First-principles data

Task: estimate the HSE06 on r2SCAN geometries result for an O atom (bonded to 3 Ga; 2.82 Å from the defect) at interstitial H (charge +1; as a hydroxyl; nearest metals Ga at 2.4 Å, Ga at 2.7 Å, Ga at 3.1 Å, Ga at 3.3 Å and Ga at 3.3 Å) in a-Ga2O3 (remark: such values missed their lab check; a learned potential made the glass).
Answer: nuclear quadrupole coupling constant C_Q of ¹⁷O 6.44 MHz

Task: estimate the DFT (r2SCAN) result for an O atom (bonded to 1 In and 3 Ga; to 1 In and 2 Ga without the defect; 2.61 Å from the defect) at interstitial H (charge -1; as H on metal; nearest metals Ga at 1.7 Å, Ga at 2.0 Å, In at 3.1 Å, In at 3.1 Å and In at 3.3 Å) in amorphous InGaO_x (In/Ga = 1/1) (remark: such values missed their lab check; a learned potential made the glass; usually not the lowest form at this charge).
Answer: nuclear quadrupole coupling constant C_Q of ¹⁷O 3.96 MHz and electric field gradient asymmetry parameter 0.44

Q: What does r2SCAN with semicore states give for an O atom (bonded to 3 Ga at 1.79 to 2.08 Å) in amorphous Ga-Zn oxide (Ga:Zn = 2:1) (defect-free, quenched sample 4) (remark: such values missed their lab check; a learned potential made the glass)?
A: The nuclear quadrupole coupling constant C_Q of ¹⁷O is 4.67 MHz.

Q: What does DFT (r2SCAN) give for an O atom (bonded to 4 In; 3.20 Å from the defect) at interstitial H (charge -1; as a hydroxyl; nearest metals In at 2.5 Å, In at 2.6 Å, In at 2.6 Å, In at 2.7 Å and In at 3.0 Å) in amorphous In2O3 (remark: such values missed their lab check; a learned potential made the glass; it may ionize in a larger cell; metals trap two of the electrons, and in HSE06 such forms are almost never as stable as charge +1; includes a lasting rearrangement of the glass)?
A: The nuclear quadrupole coupling constant C_Q of ¹⁷O is 1.31 MHz and the electric field gradient asymmetry parameter is 0.57.

Q: What does LAK on r2SCAN geometries give for an O atom (bonded to 3 In and 1 Ga; to 2 In and 1 Ga without the defect; 3.10 Å from the defect) at an O vacancy holding one H (charge -1; as H on metal; the missing O was bonded to 1 In and 2 Ga; nearest metals In at 1.5 Å, Ga at 2.1 Å, Ga at 2.1 Å, In at 3.2 Å and Ga at 3.4 Å) in amorphous InGaO_x (In/Ga = 2/1) (remark: such values missed their lab check; a learned potential made the glass; the structure isn't a minimum in HSE06; it may ionize in a larger cell; metals trap two of the electrons, and in HSE06 such forms are almost never as stable as charge +1)?
A: The nuclear quadrupole coupling constant C_Q of ¹⁷O is 2.81 MHz.

Task: estimate the DFT (r2SCAN) result for an O atom (bonded to 1 In, 1 Ga and 1 Zn; to 1 In, 1 Ga and 2 Zn without the defect; 3.39 Å from the defect) at an O vacancy (charge +2; the missing O was bonded to 4 Zn; nearest metals Zn at 2.3 Å, Zn at 2.4 Å, Zn at 2.4 Å, Zn at 3.3 Å and Zn at 3.4 Å) in a-InGaZnO4 (remark: such values missed their lab check; a learned potential made the glass).
Answer: nuclear quadrupole coupling constant C_Q of ¹⁷O -3.07 MHz and electric field gradient asymmetry parameter 0.54

Q: What does HSE06 on r2SCAN geometries give for an O atom (bonded to 1 Ga and 2 Zn; 3.81 Å from the defect) at an O vacancy (charge +2; the missing O was bonded to 1 Ga and 2 Zn; nearest metals Zn at 1.8 Å, Ga at 1.9 Å, Zn at 2.2 Å, Ga at 3.1 Å and Zn at 3.4 Å) in amorphous GaZnO_x (Ga/Zn = 1/2) (remark: such values missed their lab check; a learned potential made the glass; includes a lasting rearrangement of the glass)?
A: The nuclear quadrupole coupling constant C_Q of ¹⁷O is 4.98 MHz.

Q: What does HSE06 on r2SCAN geometries give for an O atom (neighbours Zn at 1.90 Å (which has 4 O), Zn at 1.97 Å (4 O), Zn at 2.01 Å (4 O), In at 2.07 Å (5 O); 2.3 Å from the defect) at an O vacancy (charge +2; the missing O was bonded to 2 In and 2 Zn; nearest metals In at 2.2 Å, Zn at 2.3 Å, Zn at 2.5 Å, In at 2.7 Å and Zn at 2.9 Å) in amorphous InZnO_x (In/Zn = 1/1) (remark: such values missed their lab check; a learned potential made the glass; includes a lasting rearrangement of the glass; the sign means little, as η is near 1)?
A: The nuclear quadrupole coupling constant C_Q of ¹⁷O is 1.50 MHz and the electric field gradient asymmetry parameter is 0.76.

Q: What does LAK on r2SCAN geometries give for an O atom (bonded to 2 Ga and 1 Zn at 1.82 to 1.97 Å) in amorphous GaZnO_x (Ga/Zn = 1/1) (defect-free, melt-quenched sample 6) (remark: such values missed their lab check; a learned potential made the glass)?
A: The nuclear quadrupole coupling constant C_Q of ¹⁷O is 4.22 MHz.

Q: What does DFT (r2SCAN) give for an O atom (bonded to 3 In; 3.83 Å from the defect) at an O vacancy holding one H (charge +1; as H on metal; the missing O was bonded to 3 In and 1 Ga; nearest metals In at 2.0 Å, In at 2.1 Å, Ga at 2.1 Å, In at 2.7 Å and Ga at 3.7 Å) in amorphous InGaO_x (In/Ga = 3/1) (remark: such values missed their lab check; a learned potential made the glass)?
A: The nuclear quadrupole coupling constant C_Q of ¹⁷O is 4.89 MHz and the electric field gradient asymmetry parameter is 0.39.

Task: estimate the LAK on r2SCAN geometries result for an O atom (neighbours In at 2.17 Å (which has 6 O), In at 2.19 Å (6 O), In at 2.35 Å (6 O), In at 2.40 Å (5 O); 3.86 Å from the defect) at an O vacancy (charge 0; the missing O was bonded to 4 In; nearest metals In at 1.8 Å, In at 2.0 Å, In at 2.4 Å, In at 2.7 Å and In at 3.6 Å) in amorphous 4:1:1 indium-gallium-zinc oxide (remark: such values missed their lab check; a learned potential made the glass; it may ionize in a larger cell).
Answer: nuclear quadrupole coupling constant C_Q of ¹⁷O 2.09 MHz and electric field gradient asymmetry parameter 0.79

Q: What does HSE06 on r2SCAN geometries give for an O atom (neighbours In at 2.10 Å (which has 3 O), In at 2.10 Å (5 O), In at 2.24 Å (6 O); 2.3 Å from the defect) at an O vacancy (charge 0; the missing O was bonded to 4 In; nearest metals In at 1.4 Å, In at 2.0 Å, In at 2.4 Å, In at 2.8 Å and Zn at 3.7 Å) in amorphous InZnO_x (In/Zn = 2/1) (remark: such values missed their lab check; a learned potential made the glass)?
A: The nuclear quadrupole coupling constant C_Q of ¹⁷O is 5.56 MHz and the electric field gradient asymmetry parameter is 0.35.

Q: What does HSE06 on r2SCAN geometries give for an O atom (bonded to 1 Ga and 2 Zn; 3.44 Å from the defect) at an O vacancy (charge 0; the missing O was bonded to 4 Zn; nearest metals Zn at 1.3 Å, Zn at 1.7 Å, Zn at 1.8 Å, Zn at 2.9 Å and Zn at 3.5 Å) in amorphous Ga-Zn oxide (Ga:Zn = 1:5) (remark: such values missed their lab check; a learned potential made the glass)?
A: The nuclear quadrupole coupling constant C_Q of ¹⁷O is 5.26 MHz.

Q: What does DFT (r2SCAN) give for an O atom (bonded to 3 Ga; 3.17 Å from the defect) at an O vacancy holding one H (charge -1; as H on metal; the missing O was bonded to 3 Ga; nearest metals Ga at 2.0 Å, Ga at 2.2 Å, Ga at 2.2 Å, Ga at 3.4 Å and In at 3.5 Å) in amorphous InGaO_x (In/Ga = 1/5) (remark: such values missed their lab check; a learned potential made the glass; it may ionize in a larger cell; metals trap two of the electrons, and in HSE06 such forms are almost never as stable as charge +1)?
A: The nuclear quadrupole coupling constant C_Q of ¹⁷O is 5.40 MHz and the electric field gradient asymmetry parameter is 0.72.

Task: estimate the DFT (r2SCAN) result for an O atom (bonded to 1 In, 1 Ga and 1 Zn; to 2 In and 1 Ga without the defect; 2.08 Å from the defect) at an O vacancy (charge +2; the missing O was bonded to 2 In, 1 Ga and 1 Zn; nearest metals Zn at 2.2 Å, In at 2.3 Å, In at 2.3 Å, Ga at 2.9 Å and Ga at 3.2 Å) in amorphous In-Ga-Zn oxide (In:Ga:Zn = 1:3:2) (remark: such values missed their lab check; a learned potential made the glass).
Answer: nuclear quadrupole coupling constant C_Q of ¹⁷O 4.74 MHz and electric field gradient asymmetry parameter 0.51

Task: estimate the r2SCAN with semicore states result for an O atom (bonded to 2 In, 1 Ga and 1 Zn at 1.95 to 2.28 Å) in amorphous In-Ga-Zn oxide (In:Ga:Zn = 3:2:1) (defect-free, quenched sample 3) (remark: such values missed their lab check; a learned potential made the glass).
Answer: nuclear quadrupole coupling constant C_Q of ¹⁷O 1.44 MHz